First-principles data

* Au1 Li1 Sn1 Zn1 (F4̄3m): DFT (PBEsol) near-Fermi-level density of states (DOS, window half-width ≈ 0.2 eV) 0.239 states/eV per atom
* Ge4 La1 V1 (F222): DFT (PBEsol) magnetic moment per atom 0.1 μB per atom
* cubic Laves phase lanthanum dialuminide (Fd3̄m): DFT (PBEsol) cell volume per atom 22 Å³/atom
* InGaBN3 (Cm): DFT (PBEsol) m_h* (harmonic average over directions) 0.381 mₑ
* C1 N1 Ti1 W1 (P3m1), uniaxial strain ε = -3% along [0001]: PET-OMat-S (machine-learned potential) cell volume per atom 10 Å³/atom
* Re1 S1 Se1, free-standing 2D crystal: DFT (PBE) (remark: doubtful) E_vac − E_F 4.3 eV
* Cl4 Mn1 Na1 (Cmmm): DFT (PBEsol) near-Fermi-level density of states (DOS, window half-width ≈ 0.2 eV) 0.248 states/eV per atom, electron spin polarization in an energy window around E_F 100 %, largest on-site spin moment 3.641 μ_B
* ordered Mg₀.₃₇₅Zn₀.₆₂₅O (P3m1), +1% equibiaxial strain in (112̄0): MACE-MPA-0+D3(BJ) (machine-learned potential) E_strain 1.348 meV atom⁻¹, mean in-plane stress (negative in compression) 1.811 GPa
* rock-salt lithium bromide: RPBE K_0 23 GPa [experiment: bulk modulus = 23.8 GPa (NaCl structure, 298 K, adiabatic)]
* Mn1 O3 V1 (R3̄): DFT (PBEsol) calculated electronic band gap 0.0 eV
* Cu2 Ge1 Hf1 O4 (P3̄m1): vdW-DF near-Fermi-level density of states (DOS, window half-width ≈ 0.2 eV) 0.302 states/eV per atom
* YLaAl2O6 (P-3m1): DFT (PBE) enthalpy of formation -3.2 eV/atom
* PbGeSSe (R3m): DFT (PBEsol) cell volume per atom 24 Å³/atom
* Nb1 S3 Se1 W1 (P3m1), uniaxial strain ε = +2% along [112̄0]: GFN1-xTB (tight binding) near-Fermi-level density of states (DOS, window half-width ≈ 0.2 eV) 0.781 states/eV per atom, E_strain 2.980 meV atom⁻¹, σ_uniaxial (tensile > 0) 2.670 GPa
* fcc tungsten: DFT (PBE) (remark: doubtful: the cell is unstable against strain in DFT) elastic stiffness c11 81.76 GPa, elastic stiffness c12 384.7 GPa, elastic stiffness c44 -138.3 GPa
* TiCrO4 (Pmn21), +2.25% shear strain between [010] and [001]: DFT (PBEsol) average nearest-neighbour interatomic distance 1.880 Å, minimum first-shell coordination distance d_min of O 1.828 Å, d_max from O to its first coordination shell 2.027 Å
* Pt1 S4 Sn1 (P3m1), uniaxial strain ε = -1.6% along [112̄0]: HSE06@PBE calculated electronic band gap 1.4 eV
* Au1 Zn1 (P6₃/mmc): AM05 near-Fermi-level density of states (DOS, window half-width ≈ 0.2 eV) 0.259 states/eV per atom
* Li3 O8 Pd1 Ru3 (R3̄m): PET-OMat-S (machine-learned potential) Hill shear modulus 23.85 GPa, E_VRH 66.33 GPa, elastic stiffness c11 155.9 GPa, elastic stiffness c12 114.7 GPa, elastic stiffness c13 63.77 GPa, elastic stiffness c33 131.2 GPa
* trirutile zinc tantalate: DFT (PBE) ρ 8.155 g/cm³, average nearest-neighbour interatomic distance 2.010 Å, unit-cell parameter a 4.799 Å, unit-cell parameter c 9.252 Å, average Zn-site bond length (6 nearest neighbors) 2.142 Å
* Al1 Cu1 Ni1 Rh1 (F4̄3m): DFT (PBE) ρ 8.246 g/cm³, average nearest-neighbour interatomic distance 2.545 Å, unit-cell parameter a 5.878 Å, average Rh-site bond length (8 nearest neighbors) 2.545 Å
* EuZn3Si3 (P63/mmc): PBE+U magnetic moment per atom 1.0 μB per atom
* Cd2 Se1 Te2 Zn1 (P3m1): DFT (PBEsol) cell volume per atom 30 Å³/atom
* SnSi2CGe2 (I-4m2), -0.8% biaxial strain in the (001) plane: DFT (PBEsol) unit-cell parameter a 3.652 Å, unit-cell parameter c 16.89 Å, ρ 4.898 g/cm³, average nearest-neighbour interatomic distance 2.238 Å, minimum first-shell coordination distance d_min of C 2.053 Å, d_max from C to its first coordination shell 2.053 Å